DFT results

## near-interfacial V_O in model 2 of an amorphous SiO₂/InGaZnO₄ bilayer, both layers amorphous, distance from interface 2 into the amorphous SiO₂: 0.5 Å
HSE06 results
remark: one site in one model; one charge is only metastable; includes a wider rearrangement of the stack; this method missed its lab check
E_t − E_v (+2/+1), a-InGaZnO₄: 3.11 eV

## an O vacancy with 2 N in place of 2 O beside it near the interface of amorphous Al2O3 on amorphous InGaZnO4, 0.4 Å into the amorphous Al2O3 from interface 2
HSE06 results
remark: one site in one model; a nearby site is lower; a lower state of another sort isn't counted; includes a wider rearrangement of the stack; an unsure charge correction; this method missed its lab check
E_t − E_v (+4/+3), a-InGaZnO₄: 1.91 eV

## O_i point defect near the interface of a-HfO₂ on a-InGaZnO₄, 0.5 Å into the amorphous HfO2 from interface 1, bonded to 1 O + 1 Zn at charge +2, bonded to 1 Hf + 1 In + 1 Zn at charge -2
HISS results
remark: one site in one model; includes a wider rearrangement of the stack; the defect moves or rebonds away from this site; not converged with the cell's size; its depth differs with its charge; the same calculation in HSE06 missed its lab check
E_t − E_v (0/-2), a-InGaZnO₄: 2.35 eV